Simulation summary

With optB88-vdW//rev-vdW-DF2, we obtain for Ir(CH2CHCH2)(CO)* → Ir(CH2CHCH2)* + CO* on Ir(211) (remark: the same calculation in rev-vdW-DF2 missed its lab check) an intrinsic activation energy of the surface step, from the adsorbed reactant of 0.61 eV.
Calculations on the reaction HfCl4 → HfCl3* + Cl* at a full inhibitor layer of C6H6 (bound by C6H6 → C6H6*; 2.5 per nm²) on bare Ru(0001) (1.57 nm² cell) with rev-vdW-DF2//r2SCAN+rVV10 (remark: not checked against measurements; the inhibitors move aside, over an unknown barrier) yield a transition-state energy relative to the separated reactants of 0.41 eV, an activation barrier relative to the adsorbed state of 0.85 eV, a TS energy on the inhibited surface relative to that on the uninhibited surface, each at its best site of 2.73 eV and an energy of the adsorbed products relative to the separated reactants of -0.03 eV.